First-principles data

| crystal | space group | functional | LiAgS–LiAgSe mixing energy (Pmn21 endmembers as reference) [meV per atom] |
|---|---|---|---|
| Ag2 Li2 S1 Se1 | Pm | DFT (LDA) | 2.934 |